First-principles data

amorphous In53Al21Zn16Sn10 oxide by r2SCAN+rVV10 (remark: a learned potential made the glass) -> density ρ 6.04 g/cc
amorphous Ge17Se83 by a learned potential -> density ρ 4.023 g/cc, number density of atoms 31.099 atoms/nm³, MCN 2.343
amorphous Ti60Al31Hf9 oxide by r2SCAN+rVV10 (remark: a learned potential made the glass) -> density ρ 4.227 g/cc, Young's modulus E 139.005 GPa, mean number of nearest neighbours around a cation 5.332, average bond length 1.924 Å, energy of formation from the elements -3.314 eV per atom
a-Co–Sc–Ge (74 at.% Co, 13 at.% Sc and 13 at.% Ge) by r²SCAN (remark: a learned potential made the glass) -> density ρ 7.67 g/cc
amorphous Ge8Se60Te32 by r2SCAN+rVV10 (remark: a learned potential made the glass) -> density ρ 4.86 g/cc
non-crystalline aluminum hafnium lanthanum silicon oxide (Hf/(Al+Hf+La+Si) = 0.25, La/(Al+Hf+La+Si) = 0.2, Si/(Al+Hf+La+Si) = 0.05) by r2SCAN+rVV10 (remark: a learned potential made the glass) -> density ρ 5.508 g/cc, Young's modulus E 118.175 GPa, mean number of nearest neighbours around a cation 5.440, average bond length 2.071 Å, energy of formation from the elements -3.448 eV per atom
a-CaZrLa (atomic ratio Ca:Zr:La = 70:20:10) by r²SCAN (remark: a learned potential made the glass; the alloy has partly unmixed; some cells are partly ordered) -> density ρ 2.58 g/cc
non-crystalline zinc germanium oxide (Ge/(Zn+Ge) = 0.26) by r2SCAN+rVV10 (remark: a learned potential made the glass) -> density ρ 5.17 g/cc